[r²SCAN] MoTaZr₂C₄ (#1), Ti_Ta center, substituted fraction x = 1/4 (remark: doubtful: the cells may differ in a second way, such as a distortion that only some of them made, so their differences needn't come from the stated change): energy of substitution = -0.52 eV
[r²SCAN] BaCaHf2O6 (Imm2), Cl substituting for O (site 2 of 3), 1 in 18 (remark: doubtful): energy of substitution = 5.09 eV
[PET-OMat-S (machine-learned potential)] Cu₃AuCa₂Ge₄ (#115), In_Au center, substituted fraction x = 1/4: energy of substitution = 0.59 eV
[LDA] B2 AlFe, Nb_Fe center, substituted fraction x = 1/16 (remark: doubtful: it includes the strain energy of another functional's geometry): energy of substitution = 3.87 eV
[MS-PBEl] NiAs-type AlP (#194), C_P center, substituted fraction x = 1/18: energy of substitution = 2.24 eV
[HSE] GaMo₂C MAX phase, Au_Mo center, substituted fraction x = 1/16: energy of substitution = 1.89 eV
[GGA-PBEsol] ZrSeTe, As_Se center in a sheet, substituted fraction x = 1/12 (remark: doubtful): energy of substitution = 1.47 eV
[r2SCAN+D3(BJ)] As2Te3 (P-1), Br substituting for Te (6-fold site), 1 in 21: energy of substitution = -0.56 eV
[MS-PBEl] Al₂TaHf₃C₂ (#156), Sc_Hf center (site 2 of 3), substituted fraction x = 1/12 (remark: doubtful: it includes the strain energy of another functional's geometry): energy of substitution = 0.57 eV
[r2SCAN+rVV10] CdMg₃Se₄ (#215), Cu_Cd center, substituted fraction x = 1/8 (remark: doubtful: it includes the strain energy of another functional's geometry): energy of substitution = 2.10 eV
[r²SCAN] Mg2Cd3S4Se (Imm2), Te substituting for S (site 2 of 4), 1 in 20: energy of substitution = 0.77 eV
[r²SCAN] Ti2Rh (I4/mmm), Mg substituting for Rh, 1 in 9: energy of substitution = 2.75 eV
[GGA-PBEsol] ScZrTe (P4/nmm), In substituting for Sc, 1 in 8: energy of substitution = 2.50 eV
[MACE-MPA-0 (machine-learned potential)] In2NP (Cm), Se substituting for P (site 3 of 3), 1 in 9: energy of substitution = -0.39 eV
[SevenNet-0 (machine-learned potential)] Cd₇S₃Se₂Te₂ (#44), Sb_Te center, substituted fraction x = 1/4: energy of substitution = 0.94 eV
[SevenNet-0 (machine-learned potential)] Ti₈O₁₅ (#2), F_O center (site 14 of 15), substituted fraction x = 1/30: energy of substitution = 0.03 eV
[r²SCAN] Cu₆Ag (#139), Li_Ag center, substituted fraction x = 1/5: energy of substitution = -0.81 eV
[vdW-DF3-opt1] AgCo₂Sc₅ (#69), Cd_Ag center, substituted fraction x = 1/4: energy of substitution = 0.15 eV
[r²SCAN] Al₃Ru₂ (#139), Li_Ru center, substituted fraction x = 1/18: energy of substitution = 1.44 eV
[HSE] Li₂NaAsO₄ (#31), Cl_O center (site 2 of 3), substituted fraction x = 1/16: energy of substitution = 3.11 eV
[r²SCAN] SnNi₂Pd (#123), Cd_Pd center, substituted fraction x = 1/8: energy of substitution = 1.01 eV
[AM05] chalcopyrite InCuSe₂ (#122), W_In center, substituted fraction x = 1/10 (remark: doubtful: it includes the strain energy of another functional's geometry): energy of substitution = 3.37 eV
[GGA-PBEsol] GeS₂ (#7), B_Ge center (site 5 of 6), substituted fraction x = 1/12: energy of substitution = 0.87 eV
[r²SCAN] Te (#19), Bi_Te center (site 2 of 4), substituted fraction x = 1/32: energy of substitution = 0.37 eV